Computed values

When the gas-phase dissociative ionization e⁻ + Rh(C5Me5) → Rh⁺ + C5Me5 + 2 e⁻ is calculated with PBE0-D3(BJ)//ωB97X-D3(BJ) (remark: not checked against measurements; an atom's spin-orbit lowering may be too small), the thermochemical threshold E_th(0 K) is 10.35 eV.
We ran B2GP-PLYP-D3(BJ)//ωB97X-D3(BJ) on the gas-phase electron–GeHI3 collision process yielding the GeI3⁺ fragment ion, a neutral H atom and 2 free electrons (remark: not checked against measurements) and found that its thermochemical threshold E_th(0 K) is 10.39 eV.
When the gas-phase dissociative ionization e⁻ + In(CF3) → In⁺ + CF3 + 2 e⁻ is calculated with PBE0-D3(BJ)//ωB97X-D3(BJ) (remark: not checked against measurements), the thermochemical threshold E_th(0 K) is 8.12 eV.
When gaseous Ru(dmae)⁻ (quintet, anion of: (2-dimethylaminoethoxo)ruthenium) is calculated with ωB97X-D3(BJ), the d(Ru–O) is 2.123 angstrom, the d(Ru–N) is 2.427 angstrom and the N–Ru–O interatomic angle is 77 degrees.
We ran r2SCAN+rVV10 on P21/c Hf0.5Zr0.5O2 co-doped with 6.25% Ga and 6.25% Sc on the cation sublattice, charge-compensated by vacancies on 3.12% of O sites (stress-free, Hf14Zr14Ga2Sc2O62 SQS supercell, one configuration) (remark: not checked against measurements) and found that its shortest edge length of the pseudo-cubic unit cell is 5.095 angstrom, its length of the middle pseudocubic axis is 5.175 angstrom and its largest of the three pseudocubic cell lengths is 5.264 angstrom.
When CaTiO3 perovskite with 2 La on Ca sites and 1 calcium vacancy per 8 f.u. (lowest arrangement found, stress-free, space group Pmm2, pseudocubic axes a ≤ b ≤ c, single domain at 0 K and fixed strain) is calculated with DFT-PBEsol (remark: the same calculation in r2SCAN+rVV10 missed its lab check; the perovskite cell's tilts and polarity may come from its cation order; the cell is polar, so this may be a frozen ferroelectric's response; r2SCAN+rVV10 overestimates undoped CaTiO3's permittivity), the relative permittivity ε_r in the a direction from the D–E chord between ±1 MV/cm is 139, the a-axis polarisation induced by a field of 1 MV/cm is 12.20 μC/cm2 and the stored energy density at 1 MV/cm along a is 5.32 J/cm³.
When titanium-doped Hf0.5Zr0.5O2 in the polar Pca2_1 phase, Ti on 6.25% of cation sites ((111) film, +1% epitaxial strain, one Hf15Zr15Ti2O64 SQS supercell) is calculated with r2SCAN+rVV10, the effective number of nearest neighbors of Ti is 5.6, the average bond length of Ti is 1.996 angstrom, the effective number of nearest neighbors of Hf is 6.7, the average bond length of Hf is 2.133 angstrom, the effective number of nearest neighbors of Zr is 6.7 and the average bond length of Zr is 2.147 angstrom.
We ran optB88-vdW//rev-vdW-DF2 on the dissociation of adsorbed CH3CHCHC into adsorbed CH3CCHC and H on the Al/Ir-terminated IrAl(110) surface (remark: the same calculation in rev-vdW-DF2 missed its lab check) and found that its energy barrier for the surface reaction from the adsorbed initial state is 1.01 eV.
When the TiN/Zn0.67Mg0.33O/TiN stack in short circuit ((0001)-oriented wurtzite film, N-terminated (111) electrodes) (8-cation-layer film, minority cations ordered in zigzag chains, rocksalt TiN electrodes strained to the film lattice, monodomain with sharp interfaces, at the contact where P points toward the electrode) is calculated with r2SCAN+rVV10 (remark: not checked against measurements; the electrode is strained by up to 6.1%; an electrode reconstructed), the distance along the interface normal from the film's last cations to the 1st electrode layer is 1.92 angstrom, the Δz_buckling (first electrode layer) is 0.05 angstrom, the electrode Bader charge (half nearest the interface) is -4.33 e/nm², the average net Bader charge of the outermost O in the film is -1.38 e and the greatest out-of-plane protrusion of the film's O atoms past its interfacial cation layer is -0.66 angstrom.
When β-Ga2O3 (C2/m) with Hf on 4.17% of the Ga sites (1.6×10²¹ cm⁻³) (periodic array of neutral dopants, site beside 6 O, at the undoped r2SCAN lattice, site symmetry m, no spin-orbit coupling) is calculated with DFT-r2SCAN (remark: not checked against measurements), the scattering potential of the dopant for conduction electrons (product of cell volume and r.m.s. matrix element, wave vector change 0.67 Å⁻¹, 1.21 eV from the band edge) is 6 eV Å³.
We ran r2SCAN+rVV10 on the reaction CH3* + H* → CH4(g) (recombinative desorption) at two neighbouring top atoms (B-CH3 and Ga-H) on H-precovered GaN(0001), reaction site excepted (H coverage of 3/4 monolayer, surface supercell of 1.05 nm²) and found that its zero-point correction to the activation barrier (from an intermediate) is -0.08 eV and its ΔZPE of reaction (to separated products) is -0.01 eV.
We ran rev-vdW-DF2 on CH3C(C)CH* dissociation to CH2C(C)CH* + H* over ε-TaN(10-11) with N termination and found that its transition-state C–H bond length for the bond being broken is 1.64 angstrom, its imaginary frequency of the transition state (magnitude, rigid slab) is 929 cm-1, its net atomic Bader charges summed over the adsorbate in the transition state is -1.14 e and its zero-point energy correction to the forward activation energy is -0.12 eV.
When SiBr2Cl2 adsorbed on Si-terminated hexagonal MoSi2(10-11) is calculated with rev-vdW-DF2 (remark: this method missed its lab check), the adsorption energy E_ads (negative = bound) is -0.50 eV and the formation energy ΔE_f with respect to gaseous HCl, SiH4, HBr and H2 is -3.56 eV.
We ran DFT-r2SCAN on an O atom (bonded to 2 In and 2 Zn; 4.00 Å from the defect) at interstitial H (charge -1; as H on metal; nearest metals In at 1.9 Å, In at 1.9 Å, In at 3.1 Å, Zn at 3.1 Å and Zn at 3.2 Å) in amorphous In-Zn-O with In:Zn = 1:2 (remark: not checked against measurements; a learned potential made the glass; usually not the lowest form at this charge; without the cell's charged background, about 0.2 eV higher per unit of positive charge; with the core hole its sign may differ) and found that its O 1s BE shift (initial state only) vs. mean O BE of the defect-free film is 0.08 eV and its O 1s BE shift (initial state only, same atom, defective minus pristine) is -0.28 eV.
We ran DFT-r2SCAN on La,Si-codoped polar orthorhombic (Pca2_1) Hf0.5Zr0.5O2 with La on 12.5% and Si on 6.25% of the cation sites and compensating vacancies on 3.12% of the O sites (σ = 0, Hf13Zr13La4Si2O62 SQS (one configuration), monodomain, direction 1 = longest axis, direction 3 = +P defined from the fluorite structure) (remark: not checked against measurements; the polar phase is strongly distorted) and found that its stiffness tensor element c11 is 277 GPa, its stiffness tensor element c22 is 294 GPa, its stiffness tensor element c33 is 306 GPa, its stiffness tensor element c23 is 106 GPa, its stiffness tensor element c13 is 103 GPa and its stiffness tensor element c12 is 111 GPa.
We ran transition-state theory on optB88-vdW//r2SCAN+rVV10 on methanesulfonic acid adsorbed on Cu(111) (clean surface) (0.88 nm² periodic slab, gas held at 10 Pa) (remark: not checked against measurements) and found that its log10 of the equilibrium fractional coverage by the intact molecule at 250 °C, ignoring reactions is -7.2.